First-principles data

Crystal & Theory & Bulk elastic modulus [GPa] \\
\hline
L12 VRh3 & DFT (r2SCAN) & 280 \\